Simulation summary

crystal, space group, system, theory, result, measured
rhombohedral Bi1 Li3 Mg1 Te1, "R3m, #160", -, r2SCAN+rVV10, volumetric mass density 4.33 g/cm3; energy relative to the most stable decomposition products 20 meV/atom; cohesive energy of the solid 2.79 eV per atom, -
hexagonal B1 Fe9, "P6₃/mmc, #194", -, r2SCAN, volumetric mass density 7.75 g/cm3; energy relative to the most stable decomposition products 92 meV/atom; cohesive energy of the solid 4.80 eV per atom; total density of states (TDOS) at E_F 0.40 per eV per atom, -
rhombohedral Mg1 P5 Pt1 Sc3, "R3m, #160", -, r2SCAN+rVV10, volumetric mass density 4.59 g/cm3; cohesive energy of the solid 5.04 eV per atom; total density of states (TDOS) at E_F 0.20 per eV per atom, -
orthorhombic Cu2 O3 Sr1, "Cmmm, #65", -, r2SCAN+U, volumetric mass density 5.50 g/cm3; energy relative to the most stable decomposition products 10 meV/atom, -
InMoN2, C2/m, no spin, r2SCAN, volumetric mass density 7.89 g/cm3; cohesive energy of the solid 4.71 eV per atom; total density of states (TDOS) at E_F 0.095 per eV per atom, -
tetragonal Ga9 W1, "P4/nmm, #129", -, r2SCAN, volumetric mass density 7.17 g/cm3; energy relative to the most stable decomposition products 92 meV/atom; cohesive energy of the solid 3.30 eV per atom; total density of states (TDOS) at E_F 0.23 per eV per atom, -
orthorhombic Ba2 Mg3 O5, "Immm, #71", -, r2SCAN, volumetric mass density 4.82 g/cm3; energy relative to the most stable decomposition products 70 meV/atom; cohesive energy of the solid 5.16 eV per atom, -
tetragonal K1 Li1 Mg1 Te2, "I4̄m2, #119", -, r2SCAN+rVV10, volumetric mass density 3.56 g/cm3; energy relative to the most stable decomposition products -20 meV/atom; cohesive energy of the solid 3.07 eV per atom, -
Cs5BaMg6Mn6Bi12, Pmmm, -, r2SCAN, volumetric mass density 6.12 g/cm3; energy relative to the most stable decomposition products 18 meV/atom; cohesive energy of the solid 2.51 eV per atom; total density of states (TDOS) at E_F 0.25 per eV per atom, -
monoclinic Fe2 Mo1 O6, "Pm, #6", -, r2SCAN+U, volumetric mass density 4.08 g/cm3, -
hexagonal scandium antimonide (ScSb), "P6₃/mmc, #194", -, r2SCAN+rVV10, volumetric mass density 5.39 g/cm3; cohesive energy of the solid 4.63 eV per atom; total density of states (TDOS) at E_F 0.173 per eV per atom, "ScSb (Fm-3m): cohesive energy = 774 kJ/mol, or 4.01 eV per atom (heats of formation)"
orthorhombic O5 Sn1 Ti2, "Pbca, #61", -, r2SCAN+rVV10, volumetric mass density 4.98 g/cm3; energy relative to the most stable decomposition products 23 meV/atom; cohesive energy of the solid 6.32 eV per atom, -